{"formula": "breakdown of CCHCHCHCC already adsorbed on iridium (211) into CCHCHCHC* and adsorbed C", "xc": "rev-vdW-DF2", "remark": "not checked against measurements", "reaction energy for separately adsorbed reactants and products [eV]": -0.17}